Computed values

amorphous Ga-Zn oxide (Ga:Zn = 1:1), Zn atom (neighbours O at 1.93, 1.99, 2.01 and 2.05 Å; nearest metal Zn at 3.16 Å; 2.34 Å from the defect) at interstitial H (charge +1; as a hydroxyl; nearest metals Zn at 2.3 Å, Ga at 2.6 Å, Ga at 2.6 Å, Zn at 2.6 Å and Zn at 2.7 Å) by r2SCAN ΔSCF (remark: not checked against measurements; a learned potential made the glass; without the cell's charged background, about 0.2 eV higher per unit of positive charge) → Zn 2p core-level shift (CLS) from the mean Zn binding energy in the pristine film 0.69 eV
a-Al₂O₃ with 7.2 F/nm², ligand transfer F* + NbCl5 → Cl* + NbFCl4, which hands Cl to a top Al atom (originally bonded to 2 O and 2 F), 1.11 nm² supercell by r2SCAN+rVV10 (remark: one patch of a glass that a learned potential made; the surface is metastable, as it has a lower form) → zero-point correction to the activation barrier from the adsorbed state -0.01 eV, ΔZPE of the transition state relative to the separated reactants 0.02 eV, zero-point energy contribution to the adsorption energy prior to reaction 0.03 eV, zero-point energy correction to the reaction energy, from separated reactants to separated products -0.01 eV
product complex for the gas-phase protonolysis reaction InHF₂ + H₂ → InH₂F + HF, total electron spin 0 by ωB97X-D3(BJ) → In-F bond length (bond that breaks during the reaction) 2.33 Å, MBO of the In–F bond that breaks in the reaction 0.28, scissile H–H bond distance 3.20 Å, MBO(H–H), bond broken by the reaction 0.00, r_In–H (bond formed during the reaction) 1.69 Å, Mayer bond index of the In-H bond that the reaction creates 0.95
SiO2 on Si0.75Ge0.25(001) strained to Si, Si dangling bond (backed by two Si and one Ge, a centre of the Pb family) near the interface, 0.9 Å into the Si0.75Ge0.25 from interface 1, total charge 0, reaction: Si-F + H2O → Si-OH + HF by HSE (remark: one path at one site in one model; not checked against measurements) → back-reaction barrier, Eb,rev 0.96 eV
gaseous BCl2(NHtBu), name: (tert-butylamino)dichloroborane by binary-encounter-Bethe (BEB) theory on Hartree-Fock orbitals with an ωB97M-V threshold (remark: this method missed its lab check) → maximum of the total ionization cross section σ_ion(E) for electron collisions 19.8 Å²
amorphous oxide with a metal composition of In:Ga:Zn = 2:3:1, O atom (bonded to 1 In and 2 Ga; 3.21 Å from the defect) at an O vacancy with one H 2.6 Å away (charge -1; as H on metal; the missing O was bonded to 3 In; the metals nearest to the vacant site are In at 1.5 Å, In at 2.0 Å, In at 2.3 Å, Ga at 3.1 Å and Zn at 3.2 Å) by r²SCAN (remark: such values missed their lab check; a learned potential made the glass; metals trap two of the electrons, and in HSE06 such forms are almost never as stable as charge +1) → C_Q (e²qQ/h) of ¹⁷O 5.91 MHz, asymmetry ηQ of the quadrupole coupling tensor 0.33
gas-phase dissociative ionization e⁻ + SiMe2Ph → SiMePh⁺ + CH3 + 2 e⁻ by CCSD(T)//ωB97X-D3(BJ) (remark: not checked against measurements) → Eth (thermochemical, 0 K) 10.13 eV
alpha-quartz germanium oxide (#152), F–vacancy complex (F_O–V_Ge), charge 0, spin 1/2, about C1 symmetry, nucleus: O with 1 O at 1.45 Å and 1 Ge at 1.81 Å, part of the defect, 2.86 Å from the atom with the most spin by HSE → ¹⁷O A_iso -6.68 MHz, ¹⁷O anisotropic hfi parameter (A∥ − a)/2 -2.69 MHz, ¹⁷O CQ -18.3 MHz, asymmetry of the EFG tensor 0.62, site spin magnetisation (Voronoi-cell integration) 0.014 electrons, s-orbital spin population in the atom's PAW sphere 0.001 electrons
a-InGaZnO₄ terminated by OH at an areal density of 6.9 nm⁻², band of the O-H stretch of hydrogen-bonded OH bonded to two Zn (one mode per cell) at the reacting site after the step O-HfCl3* + H2O → O-HfCl2(OH)* + HCl (earlier: HfCl4 binds at O-H and loses Cl as HCl), 1.2 nm² surface cell by r2SCAN+rVV10 (remark: one small patch, and a learned potential made the glass; other bonds also changed, which the equation doesn't show; the product may have lower forms) → ⟨d⟩ of the stretching bonds 0.975 Å, Cartesian force constant of the bonded pair projected onto the bond axis 43.7 eV/Å², H-bond contact distance between H and O 1.98 Å
isolated Ti adatom on 2% biaxially compressed free-standing monolayer 2H-MoS₂ by HSE (remark: the same atoms are lower as another defect; such sites, shapes and spins missed their lab check) → overall spin moment when the charge is +2 2 μ_B, nearest-neighbour Ti–S distance in charge state +2 2.42 Å, height of the Ti atom above the outermost atomic plane (q = +2) 1.58 Å, net atomic charge of Ti from Bader analysis, charge state +2 1.44 e, overall spin moment when the charge is +1 3 μ_B, nearest-neighbour Ti–S distance in charge state +1 2.40 Å
amorphous In-Ga-O with In:Ga = 3:1, In atom (bonded to 5 O and 1 H; to 6 O without the defect; 2.01 Å from the defect) at interstitial H (charge -1; as H on metal; nearest metals Ga at 1.7 Å, In at 2.0 Å, Ga at 2.6 Å, In at 3.6 Å and Ga at 3.7 Å) by r²SCAN (remark: such values missed their lab check, which had only other elements; a learned potential made the glass; usually not the lowest form at this charge) → ¹¹⁵In C_Q -233 MHz, asymmetry ηQ of the quadrupole coupling tensor 0.88
ordered Mg₀.₇₅Cd₀.₂₅Te (#215), Be substitutional on Cd (Be_Cd), ordered compound, μi set to the pure elements by HSE (remark: not checked against measurements) → formation energy (EF = Eg/2) 0.50 eV, q minimizing the formation energy E_f(q) at EF = Eg/2 above the VBM 0.00 e, formation energy at the VBM for charge state 0 0.50 eV
silicon-rich hydrogenated amorphous silicon nitride (SiN:H) with 13% H (modelled as Si52N56H16), reaction Si-Si + H2 → Si-H + H-Si of one molecule with one Si-Si bond, at one 2.26 Å bond picked for a low transition state, with the attacked Si bonded to 3 N and 1 Si, and the leaving Si to 3 N and 1 Si at angles of 96°, 109° and 122° to the bond by r2SCAN+rVV10 (remark: barely checked against measurements; the glass is a bond-switching model; probably about 0.2 eV too low, to judge by coupled cluster on molecules; a higher saddle may lie on the way) → E(TS) − E(free molecule) − E(empty glass) 1.82 eV, reaction barrier measured from the molecule's most stable state beside the bond 1.97 eV
zinc-blende SiGe (F-43m), Co on Si's site, an ordered alloy, charge 0, spin 1/2, about C3v symmetry, nucleus: Ge with 3 Si at 2.39 to 2.41 Å and 1 Co at 2.40 Å, 2.4 Å from the atom with the most spin, mean of 3 alike by PBEsol on HSE06 geometries (remark: another electronic state than HSE06's; may be spin-contaminated; the isotropic part lacks core polarization) → isotropic ⁷³Ge hyperfine constant 3.81 MHz, uniaxial part (A∥ − A_iso)/2 of the Ge-73 hyperfine tensor 1.08 MHz
Si₂N₂O (disilicon dinitride oxide) (#36), P–P complex (P_Si–P_Si), charge +1, spin 1/2, about C1 symmetry, nucleus: N with 1 P at 1.66 Å and 2 Si at 1.75 to 1.76 Å, 4.69 Å from the atom with the most spin by DD-PBE0 on HSE06 geometries (remark: this charge is never the stable one) → ¹⁴N isotropic hyperfine coupling constant 4.19 MHz, ¹⁴N anisotropic hyperfine constant b (A∥ = a + 2b) 1.24 MHz, ¹⁴N nuclear quadrupole coupling constant -3.13 MHz, site spin magnetisation (Voronoi-cell integration) 0.020 electrons
transition state of the gas-phase abstraction V(N(CH3)2)4 + H → V(CH3NCH2)(N(CH3)2)3 + H2, triplet pathway by ωB97X-D3(BJ) → magnitude of the imaginary wavenumber 1072 cm-1, q_Hirshfeld (first reactant fragment) 0.06 e, fragment spin population of reactant 1 1.47
amorphous In-Ga-Zn oxide (In:Ga:Zn = 3:1:1), O atom (neighbours In at 2.02 Å (which has 5 O), In at 2.07 Å (5 O), In at 2.31 Å (5 O); 2.58 Å from the defect) at interstitial H (charge -1; as H on metal; nearest metals Zn at 1.6 Å, In at 2.3 Å, In at 2.6 Å, Zn at 3.7 Å and Ga at 3.7 Å) by HSE06 on r2SCAN geometries (remark: such values missed their lab check; a learned potential made the glass; usually not the lowest form at this charge; includes a lasting rearrangement of the glass) → C_Q (e²qQ/h) of ¹⁷O 5.10 MHz, asymmetry ηQ of the quadrupole coupling tensor 0.60
Cr(C₂H₄NO₂)(OH)(H₂O)₃⁺ (aq), octahedral, quartet, ligand bound by 1 amine N and 1 carboxyl O; ligand, in any protonation state: glycinate by B3LYP-D4/C-PCM with 12 explicit outer waters → dav(Cr–O_carboxyl) 1.965 Å, average Cr–N(amino) bond distance 2.068 Å, average chromium–hydroxide bond distance 1.937 Å, mean Cr–O(aqua) distance 2.025 Å, number of H-bonds donated by the solute to the outer waters 8, count of accepted hydrogen bonds from outer-sphere water 3
the reaction Ir(acac)3* → Ir(CH3C(O)CC(CH3)O)(acac)2* + H* on Ir(111) precovered with 3.7 CO per nm², 1.61 nm² cell, acac: acetylacetonate by rev-vdW-DF2 → d(C–H) at the transition state for the bond being cleaved 1.53 Å, ν_imag of the transition state (magnitude, slab frozen) 812 cm-1, Bader charge on the adsorbate in the transition state (net) -0.34 e, change in forward activation energy on including zero-point energy -0.14 eV
ordered Hf₀.₅Zr₀.₅O₂ (#7), Al–Ta complex (Al_Zr–Ta_Hf), polar orthorhombic phase, Hf and Zr in alternate (001) planes, charge +1, spin 1/2, about C1 symmetry, nucleus: O with 1 Al at 1.98 Å, 1 Zr at 2.04 Å and 1 Hf at 2.15 Å, 2.43 Å from the atom with the most spin by HSE (remark: a lower, rearranged state exists) → ¹⁷O A_iso -24.3 MHz, ¹⁷O anisotropic hfi parameter (A∥ − a)/2 -20.3 MHz, ¹⁷O CQ -1.47 MHz, asymmetry of the EFG tensor 0.67, site spin magnetisation (Voronoi-cell integration) 0.118 electrons, s-orbital spin population in the atom's PAW sphere 0.004 electrons
an N dangling bond (backed by two Si) with S in place of the N near the interface of Si2N2O on Si(001), 0.4 Å into the amorphous Si2N2O from interface 1 by TASK (remark: one site in one model; a metastable level in HSE06; the defect moves or rebonds away from this site; a nearby site is lower; a lower state of another sort isn't counted; includes a wider rearrangement of the stack; its depth differs with its charge; the same calculation in HSE06 missed its lab check) → thermodynamic transition level ε(+2/+1) relative to the Si valence band maximum 0.39 eV
low-cristobalite SiO₂(101) carrying 4.9 single (Q³) SiOH groups per 100 Å², reaction O-H* + Al(iBu)3 → O-Al(iBu)2* + isobutane (first ligand exchange), cell area 1.63 nm² by HSE06-D3(BJ)//r2SCAN+rVV10 with a ωB97M-V cluster correction (remark: r2SCAN+rVV10 missed its lab check on barriers) → intrinsic activation energy (adsorbed state to transition state) 0.63 eV, TS energy relative to isolated reactants -0.87 eV, transition-state energy relative to the adsorbed products 2.15 eV, overall kinetic barrier (largest E_later − E_earlier over all pairs of states, counting desorption) 0.63 eV
substitutional Pt on a top-layer N site of the TiN(100) surface, Pt moves off-site on relaxation by r2SCAN+rVV10 on rescaled rev-vdW-DF2 geometries (remark: the same calculation in rev-vdW-DF2 missed its lab check on pure metals) → substitutional energy of Pt in place of N (Pt from bulk Pt, N to NH₃ gas − 3/2 H₂) 1.62 eV, energy of segregation from the corresponding site 4.3 Å deep to this site (negative if favorable) -4.98 eV
baddeleyite (zirconium oxide), Mn substitutional on Zr (Mn_Zr), charge 0, spin 3/2, about C1 symmetry, nucleus: O with 1 Mn at 1.93 Å and 2 Zr at 2.18 to 2.21 Å, 1.93 Å from the atom with the most spin by HSE → net p-electron spin within the atom's projector augmented-wave sphere -0.030 electrons
AlH2(acac) adsorbed on Co(0001), acac: acetylacetonate by RPBE//rev-vdW-DF2 (remark: the same calculation in rev-vdW-DF2 missed its lab check; some starts fell apart, so it may be short-lived) → E_ads (negative if bound) 0.18 eV, E_form using solid Al and CH₄, H₂O and H₂ gases as references 5.37 eV
OH-terminated m-HfO₂(-111) (terminal OH: 2.3 nm⁻², bridging OH: 2.3 nm⁻²), surface O atom (bonded to 3 Hf, and to Si of the adsorbate; 0.9 Å below the adsorbate-free surface's top heavy atom) beside intact adsorbed SiBr4, θ = 0.76 nm⁻² by PBEsol ΔSCF on r2SCAN+rVV10 geometries (remark: its lab check passed, but had no case like this; partly dissociated, with a bond stretched by over 18%; at best metastable, as a reacted form is lower) → binding energy Eb of the oxygen 1s level with respect to the vacuum level of the surface without adsorbates (calibrated to one measured line) 536.06 eV, EB(O 1s) − EB(substrate O 1s) 0.71 eV
Pd in place of one Al atom 2.3 Å below the Al-terminated θ-CuAl2(001) surface by rev-vdW-DF2 → vertical position of Pd above the clean surface's outermost atoms -2.51 Å, distance of Pd from the ideal lattice position 0.34 Å, shortest d(Pd–Al) 2.51 Å, shortest d(Pd–Cu) 2.65 Å, QTAIM charge of Pd -1.33 e, largest shift in a host atom's position 0.37 Å
clean GaAs(111)A-2×2, reaction AsH3(g) → AsH2* + H* (dissociative adsorption; AsH2 goes to the Ga atom and H to the As atom) at two bonded surface atoms (bare Ga and bare As), 1.66 nm² cell by transition-state theory on RPBE//r2SCAN+rVV10 (remark: r2SCAN+rVV10 missed its lab check on barriers) → log₁₀ of the rate of crossing the barrier from the gas, per free site, in s⁻¹, at p = 1 Torr and T = 400 °C -6.3, log₁₀ of the rate of crossing the barrier from the gas, per free site, in s⁻¹, at p = 1 Torr and T = 550 °C -4.6, log₁₀ of the rate of crossing the barrier from the gas, per free site, in s⁻¹, at p = 1 Torr and T = 700 °C -3.4
GaP (gallium monophosphide), Mg–N complex (Mg_Ga–N_P), charge -1, C3v symmetry, local vibrational mode: the 3rd highest of 3, in a phonon gap by PBEsol at r2SCAN's lattice (remark: its lab check passed, but had no case like this) → harmonic wavenumber for a supercell of 64 lattice sites with single-k-point sampling 264 cm-1
gas-phase dissociative electron attachment e⁻ + SbMe2Ph → SbMePh⁻ + CH3 by PBE0-D3(BJ)//ωB97X-D3(BJ) (remark: not checked against measurements) → Eth (thermochemical, 0 K) 1.19 eV
wurtzite ZnS with 16.7% Cd on the cation sublattice, zero external stress, random alloy modelled by one Zn₄₀Cd₈S₄₈ SQS by HSE06 on r2SCAN+rVV10 geometries (remark: this method missed its lab check) → theoretical bandgap (counting any defect levels) 3.18 eV
ZnSe (zinc monoselenide), C substitutional on Zn (C_Zn), neutral defects at 1e20 cm⁻³ by HSE06 (partly with r2SCAN force constants) + T-matrix and Boltzmann transport (remark: the same calculation in r2SCAN missed its lab check; from a small supercell, whose images affect the defect strongly) → mean defect scattering rate of 0.5 THz phonons 1.4 ns⁻¹, mean defect scattering rate of 1 THz phonons 79 ns⁻¹, mean defect scattering rate of 1.5 THz phonons 110 ns⁻¹, mean defect scattering rate of 2 THz phonons 46 ns⁻¹, mean defect scattering rate of 3 THz phonons 55 ns⁻¹